Computed values

We ran r2SCAN+U on AlCrMoO6 (P42nm) and found that its mean force-constant self-term for Al is 276 N/m, its mean force-constant self-term for Cr is 344 N/m, its mean force-constant self-term for Mo is 537 N/m and its mean force-constant self-term for O is 251 N/m.

When Mo1 O6 Y2 (C2/c, monoclinic) is calculated with r2SCAN meta-GGA, the mean force-constant self-term for Y is 214 N/m, the mean force-constant self-term for Mo is 791 N/m and the mean force-constant self-term for O is 221 N/m.